{"formula": "a-SiO2 (4.1 OH/nm²)", "case": "reaction O-H* + Hf(NO3)4 → O-Hf(NO3)3* + HNO3 at a full inhibitor layer of (dimethylamino)trimethylsilane (bound by SiMe3(NMe2) + H* → SiC3H9* + C2H7N; 2.8 per nm²), 1.45 nm² cell, gas at 10 Pa", "xc": "transition-state theory on ωB97M-V//r2SCAN+rVV10", "remark": "not checked against measurements; one patch of a glass that a learned potential made; the slab has a lower form; with estimated vibrations", "log10 of the surface reaction rate constant relative to the adsorbed state, k in s⁻¹, T = 250 °C": -8.9}
{"formula": "gaseous MoMeCl4", "case": "name: tetrachloro(methyl)molybdenum", "xc": "ωB97X-D3(BJ)", "maximum Cl-Mo-Cl angle [degrees]": 163}
{"formula": "amorphous ternary oxide containing gallium and zinc in a mole ratio of 1 to 1", "case": "O atom (neighbours Ga at 1.81 Å (which has 4 O), Ga at 1.83 Å (4 O), Zn at 2.04 Å (4 O); 2.28 Å from the defect) at an O vacancy (charge +2; the missing O was bonded to 1 Ga and 3 Zn; nearest metals Zn at 2.0 Å, Zn at 2.3 Å, Zn at 2.5 Å, Ga at 3.2 Å and Ga at 3.2 Å)", "xc": "LAK ΔSCF on r2SCAN geometries", "remark": "not checked against measurements; a learned potential made the glass; includes a lasting rearrangement of the glass; without the cell's charged background, about 0.2 eV higher per unit of positive charge", "O 1s binding energy relative to the average for oxygen in the defect-free film [eV]": 0.74}
{"formula": "clean copper (111) surface", "case": "reaction HfCl4 → HfCl3* + Cl* at a full inhibitor layer of butylphosphonic acid (bound by BuPO3H2 → PC4H10O3* + ½ H2; 5.4 per nm²), less one molecule per cell,, 1.48 nm² cell", "xc": "r2SCAN+rVV10", "remark": "not checked against measurements; from a constrained structure, not a true saddle; the inhibitors move aside, over an unknown barrier; the reference layer relaxed to a lower form; the top may be a constrained point on the way into the layer", "ETS relative to the separated reactants [eV]": 0.30, "inhibitor-induced shift in transition-state energy (inhibited minus uninhibited surface, each at its best site) [eV]": 1.41}
{"formula": "addition reaction WOF4 + HCl → W(OH)ClF4 in the gas phase", "xc": "ωB97M-V//ωB97X-D3(BJ)", "Eckart tunneling correction factor for the highest transition state at 100 °C": 2.7, "Eckart tunneling correction factor for the highest transition state at 200 °C": 1.8, "Eckart tunneling correction factor for the highest transition state at 300 °C": 1.5, "Eckart tunneling correction factor for the highest transition state at 400 °C": 1.3}
{"formula": "decomposition CH2CCH* → CHCCH* + H* over Si-terminated IrSi(011), indexed with b < a < c", "xc": "rev-vdW-DF2", "remark": "not checked against measurements", "reaction energy with each species adsorbed separately [eV]": 0.26}
{"formula": "capture of a free electron by vapor-phase Rh(CO)3 with dissociation to Rh(CO)2⁻ + CO", "xc": "CCSD(T)//ωB97X-D3(BJ)", "remark": "not checked against measurements", "thermochemical threshold Eth(0 K) [eV]": -0.87}
{"formula": "CH3COCHCOCH3 adsorbate layer on the molybdenum (321) surface", "case": "1.67 nm² cell, acac: acetylacetonate", "xc": "rev-vdW-DF2", "remark": "not checked against measurements; a forced packing, past saturation", "average formation energy per adsorbate at a coverage of 4.2 nm⁻², relative to gas-phase CH4, H2O and H2 [eV]": 3.20, "average formation energy per adsorbate at a coverage of 4.8 nm⁻², relative to gas-phase CH4, H2O and H2 [eV]": 3.65, "average formation energy per adsorbate at a coverage of 5.4 nm⁻², relative to gas-phase CH4, H2O and H2 [eV]": 4.23}
{"formula": "F-Si(100) surface (2×1, 1 F on each dimer atom)", "case": "etch step F2(g) → F (on a further Si and a further Si) + F (on the site's neighbour Si), with the surface's Si-Si parted (the first reaction of F2 near the Si-Si back bond of (*Si)2(*SiF)SiF; biaxially strained by +2%), 1.23 nm² cell", "xc": "rev-vdW-DF2//r2SCAN+rVV10", "remark": "not checked against measurements", "product energy relative to the separated reactants [eV]": -5.74}
{"formula": "cubic indium(III) oxide", "case": "N–Zr defect pair (N_O–Zr_In), charge 0, on the In site with 6 O at 2.13 to 2.23 Å, atom: In with 1 N at 2.13 Å and 5 O at 2.16 to 2.26 Å, 2.1 Å from the defect", "xc": "HSE06 ΔSCF on r2SCAN geometries", "remark": "such values missed their lab check, which had only other elements", "In 3d binding energy shift with respect to the corresponding site in the pristine bulk [eV]": -0.31, "In 3d core-level binding energy shift relative to the average over In sites in the perfect crystal [eV]": -0.30}
{"formula": "gas-phase dissociative electron attachment e⁻ + Cu(acac)(NCMe) → Cu(acac)⁻ + MeCN", "case": "NCMe: acetonitrile, acac: acetylacetonato", "xc": "B2GP-PLYP-D3(BJ)//ωB97X-D3(BJ)", "remark": "not checked against measurements", "thermochemical threshold Eth(0 K) [eV]": 0.98}
{"formula": "intermediate in the aqueous cleavage of the Sb-O bond of Sb(OH)2-OSb(OH)2 (a cluster model of the native oxide of a III-V compound of Sb) by H2O2 (keeping its O-O bond)", "case": "3 further explicit waters, etchant at 1 mol/L, associative path; at this point: adduct", "xc": "B3LYP-D4/C-PCM", "antimony–oxygen separation along the bond to the leaving group [Å]": 2.421}
{"formula": "gallium- and antimony-doped TiO2 anatase (2 Ga and 2 Sb in place of titanium in 8 formula units)", "case": "lowest arrangement found, stress-free, space group P2, the ideal anatase cell's axes a ≤ b, single domain at 0 K and fixed strain", "xc": "r2SCAN+rVV10 with PBEsol's Born charges and ε∞", "remark": "this method missed its lab check", "mean static dielectric constant ε0": 19.7, "static relative permittivity along the a axis": 20.5, "εb(0)": 20.5, "static dielectric constant along c": 18.0}
{"formula": "(2,4-dimethylpentadienyl)(ethylcyclopentadienyl)ruthenium adsorbed on β-Si3N4(0001) with 6.0 NH2 and 6.0 NH per nm²", "case": "coverage 0.67 per nm², intact", "xc": "r2SCAN+rVV10", "net Bader charge of the adsorbate [e]": 0.00, "vacuum level shift ΔE_vac due to adsorption [eV]": -0.23}
{"formula": "Cl-covered Si(001)-2×1", "case": "reaction GeH4(g) + Cl* → H* + GeH3Cl(g) (exchange with a surface group; the two bonds swap partners) at a surface Ge atom next to Si, 2.36 nm² cell", "xc": "HSE06-D3(BJ)//r2SCAN+rVV10", "remark": "not checked against measurements", "ΔE_ads before reaction (negative if bound) [eV]": -0.19, "energy change on going from the separated reactants to the separated products [eV]": 0.04, "ΔE_rxn from the separated reactants to the adsorbed products, prior to desorption [eV]": -0.02, "E_des (product) [eV]": 0.07}
{"formula": "gas-phase dissociation tBuOH → OtBu + H", "case": "parent molecule: tert-butanol", "xc": "r2SCAN-D4//ωB97X-D3(BJ)", "remark": "not checked against measurements", "D_0 [eV]": 4.25}